Crystal & Space group & System & Theory & Remark & Activation energy for migration in three dimensions [eV] & Highest saddle-point energy along the Li diffusion path relative to bulk Li [eV] & Relative energy of the true interstitial configuration, referenced to the most stable configuration with the atom on a host site [eV] & Migration barrier for purely interstitial diffusion, without occupying a host lattice site [eV] \\
\hline
ruthenium monosilicide (RuSi) & Pm-3m & Li diffusing interstitially & PBEsol on r2SCAN geometries & not checked against measurements & 0.20 & 5.44 & 0.20 & 0.15 \\